Simulation summary

compound  system  theory  remark  O 1s BE (vs. E_vac of the adsorbate-free surface, one-point calibration to experiment) [eV]  ΔE_B(O 1s) relative to the substrate line [eV]
amorphous HfO2 surface at a coverage of 6.7 OH per nm²  surface O atom (bonded to Hf, and to Ta of the adsorbate; 0.1 Å below the adsorbate-free surface's top heavy atom) beside the adsorbed product of the step O-H* + TaCl5 → O-TaCl4* + HCl, surface concentration Γ = 0.84 nm⁻²  PBEsol ΔSCF on r²SCAN+rVV10 geometries  its lab check passed, but had no case like this; one small patch, and a learned potential made the glass; the product may have lower forms  535.21  0.70
amorphous SiO2 with 4.1 OH per nm²  surface O atom (bonded to Si, and to Al of the adsorbate; 0.1 Å above the adsorbate-free surface's top heavy atom) beside the adsorbed product of the step O-H* + AlMe2(OiPr) → O-AlMe(OiPr)* + CH4, coverage 0.69 per nm²  PBEsol ΔSCF on r²SCAN+rVV10 geometries  its lab check passed, but had no case like this; one small patch, and a learned potential made the glass; the surface is metastable, as it has a lower form; the product may have lower forms  537.12  -1.04